DFT results

monoclinic ordered Al4P2.5As0.5Bi in Pm, No. 6
functional: MACE-MPA-0 (machine-learned potential)
transverse wave speed cT in a polycrystalline solid: 2.847 km s⁻¹
ΘD (elastic): 331.9 K